First-principles data

PBE+U run on SnNiF4 (space group C2/c) finished: net magnetic moment μ = 0.0 Bohr magnetons per atom
LDA run on ordered Hf₀.₅Ti₀.₅NbO₄ (space group Cmm2), (010) in-plane biaxial strain of +1.5% finished: net magnetic moment μ = 0.0 Bohr magnetons per atom